## Sn2AuPdSr (space group P4/nmm)
r2SCAN results
density: 8.66 g/cm³

## YMgCo4 (space group F-43m)
r2SCAN results
density: 6.70 g/cm³

## Sn2FeZr6 (space group P-62m)
r2SCAN results
density: 7.19 g/cm³

## CaBiO4CF (space group Pcca)
r2SCAN results
density: 5.86 g/cm³
experimental value: CaBiO4CF (kettnerite): density = 5.8 g/cm³

## Bi4PdRh3Sr2 (space group P-4m2)
r²SCAN+rVV10 results
density: 9.82 g/cm³

## SrPdP2 (space group Cmcm)
r2SCAN results
density: 5.40 g/cm³

## CaNiOTe (space group P21/m)
r2SCAN results
density: 5.45 g/cm³

## GaCuLaGe2 (space group I-4m2)
r2SCAN results
density: 7.12 g/cm³

## RhFeBaP2 (space group I-4m2)
r2SCAN results
density: 6.06 g/cm³

## PdCoCuO4 (space group Imma)
r²SCAN+U results
density: 6.79 g/cm³

## La2Pd2Zn (space group P4/mbm)
r2SCAN results
remark: elastically unstable
density: 7.78 g/cm³

## Bi2Mg (space group C2/m)
r²SCAN+rVV10 results
density: 8.55 g/cm³

## Na2YbC2O6F (space group C2/c)
r2SCAN results
density: 4.06 g/cm³

## C12H17KO (space group P21)
r²SCAN+rVV10 results
remark: elastically unstable
density: 1.24 g/cm³

## C4H4N2NiO10V4 (space group Cmcm)
r²SCAN+rVV10 results
density: 3.04 g/cm³

## VZrCrO6 (space group P42nm)
r²SCAN+U results
density: 4.97 g/cm³

## Zn15Cu (space group P-6m2)
r2SCAN results
density: 7.86 g/cm³

## CaZnTeO5 (space group C2/c)
r2SCAN results
density: 5.02 g/cm³

## Mn2Pb2O5 (space group Pnma)
r²SCAN+U results
density: 8.33 g/cm³

## Bi2OSF2 (space group Pmc21)
r²SCAN+rVV10 results
density: 8.18 g/cm³

## Sn4P3O12 (space group R3c)
r2SCAN results
density: 3.87 g/cm³

## Ge5Te4S (space group Imm2)
r²SCAN+rVV10 results
density: 5.82 g/cm³

## Bi3ScO7 (space group C2221)
r2SCAN results
density: 8.35 g/cm³

## Bi2SnCd (space group Fm-3m)
r²SCAN+rVV10 results
remark: elastically unstable
density: 9.64 g/cm³